{"compound": "Si₂CSn", "space_group": "Fmm2, #42", "system": "+3% (010) biaxial strain, out-of-plane dimension fixed", "method": "PET-OMAD-S (machine-learned potential)", "lowest zone-center optical phonon frequency (negative if imaginary) [cm^-1]": 144.0}
{"compound": "Hg₂BeSe₂Te", "space_group": "Imm2, #44", "method": "PET-OMat-S (machine-learned potential)", "lowest zone-center optical phonon frequency (negative if imaginary) [cm^-1]": 24.87}
{"compound": "Al₂Ru₃Mo", "space_group": "P4/mmm, #123", "system": "constrained to the MoRu₃Si₂ lattice", "method": "PET-OMAD-S (machine-learned potential)", "lowest zone-center optical phonon frequency (negative if imaginary) [cm^-1]": 129.7}
{"compound": "Cu₅Rh", "space_group": "R32, #155", "method": "PET-OMAD-S (machine-learned potential)", "lowest zone-center optical phonon frequency (negative if imaginary) [cm^-1]": 99.73}
{"compound": "SnPS₃", "space_group": "R3̄, #148", "method": "rVV10", "lowest zone-center optical phonon frequency (negative if imaginary) [cm^-1]": 41.39}
{"compound": "ScBiS₃", "space_group": "P2₁/m, #11", "method": "DFT (PBEsol)", "lowest zone-center optical phonon frequency (negative if imaginary) [cm^-1]": 43.81, "average ε_∞": 8.951, "Tr(κ_L)/3 at 300 K [W/m·K]": 3.369, "κ_l,avg (300 K, no isotope scattering) [W/m·K]": 3.374, "directionally averaged long-wavelength refractive index": 2.992}
{"compound": "PtIr2Cu3", "space_group": "P-6m2", "system": "+2.25% biaxial strain in the (0001) plane, other dimensions held", "method": "DFT (PBEsol)", "lowest zone-center optical phonon frequency (negative if imaginary) [cm^-1]": 40.69}
{"compound": "ordered Cs₀.₅K₀.₅H", "space_group": "R3m, #160", "system": "constrained to the CsRbH₂ lattice", "method": "DFT (PBEsol)", "lowest zone-center optical phonon frequency (negative if imaginary) [cm^-1]": 46.89, "average ε_∞": 3.070, "directionally averaged long-wavelength refractive index": 1.752, "n_e − n_o": 0.034}
{"compound": "BeCd₂SeTe₂", "space_group": "Imm2, #44", "method": "DFT (PBEsol)", "lowest zone-center optical phonon frequency (negative if imaginary) [cm^-1]": 32.86}
{"compound": "AgRbSe", "space_group": "P4/nmm, #129", "method": "DFT (PBEsol)", "lowest zone-center optical phonon frequency (negative if imaginary) [cm^-1]": 28.19}
{"compound": "Fe₂SrO₆", "space_group": "P3̄1m, #162", "system": "constrained to the SrRu₂O₆ lattice", "method": "SevenNet-l3i5 (machine-learned potential)", "lowest zone-center optical phonon frequency (negative if imaginary) [cm^-1]": 97.92}
{"compound": "Cu₃NiTi₄", "space_group": "P4mm, #99", "method": "SevenNet-0 (machine-learned potential)", "lowest zone-center optical phonon frequency (negative if imaginary) [cm^-1]": -30.04}
{"compound": "MoTiSi", "space_group": "Ima2, #46", "method": "PET-MAD-S 1.6 (machine-learned potential)", "lowest zone-center optical phonon frequency (negative if imaginary) [cm^-1]": 147.0}
{"compound": "Ba2Y2AsP", "space_group": "Imma", "method": "PET-OMAD-S (machine-learned potential)", "lowest zone-center optical phonon frequency (negative if imaginary) [cm^-1]": 41.61}
{"compound": "CuNiSr₂As₂", "space_group": "P6̄m2, #187", "method": "SevenNet-l3i5 (machine-learned potential)", "lowest zone-center optical phonon frequency (negative if imaginary) [cm^-1]": 64.51}
{"compound": "Mg2CdZnO4", "space_group": "P3m1", "method": "DFT (r2SCAN)", "lowest zone-center optical phonon frequency (negative if imaginary) [cm^-1]": 55.94, "Tr(κ_L)/3 at 300 K [W/m·K]": 20.67, "lattice thermal conductivity perpendicular to the c axis at 300 K [W/m·K]": 26.96, "phonon thermal conductivity along the c-axis at 300 K [W/m·K]": 8.076, "κ_l,avg (300 K, no isotope scattering) [W/m·K]": 22.03}